First-principles data

villiaumite (NaF); rev-vdW-DF2; formation energy: -2.8 eV per atom [experiment: formation enthalpy -2.96 eV/atom (298 K)]